* CdCs$_2$Cl$_2$F$_2$ [I4/mmm]: DFT-PBE (remark: doubtful: the cell and its end members may not have kept one structure) mixing enthalpy with respect to I4/mmm Cs$_2$CdCl$_4$ and I4/mmm Cs$_2$CdF$_4$ 64.90 meV per atom
* CdCs$_2$ClF$_3$ [Immm]: PBE+D3(BJ) (remark: doubtful: the cell and its end members may not have kept one structure) mixing enthalpy with respect to I4/mmm Cs$_2$CdCl$_4$ and I4/mmm Cs$_2$CdF$_4$ 94.20 meV per atom